First-principles data

1. scandium indium aluminum nitride (ScInAl$_{2}$N$_{4}$) [R3m]: PBEsol unit-cell edge length a 3.056 angstrom, c 29.96 angstrom, density 5.547 g/cc, average nearest-neighbor distance 2.132 angstrom
2. BInPSb [R3m], +1.5% biaxial strain in the (0001) plane: PBEsol unit-cell edge length a 3.957 angstrom, c 19.46 angstrom, density 5.253 g/cc, average nearest-neighbor distance 2.199 angstrom, smallest first-neighbour distance of phosphorus 1.951 angstrom, distance from phosphorus to the furthest atom in its first coordination sphere 1.951 angstrom